Calculated properties

rVV10 run on monoclinic MoVS3Se (Pm), isolated sheet, 1 layer (remark: doubtful) finished: E_vac − EF = 6.02 eV
HSE run on orthorhombic strontium trisulfide (SrS3) (Aea2), (100) surface plane, 13.5 Å film finished: nearest-neighbor distance averaged over all atoms = 2.297 Å, distance between the top and bottom atomic planes of the slab = 12.30 Å, smallest interatomic separation = 2.066 Å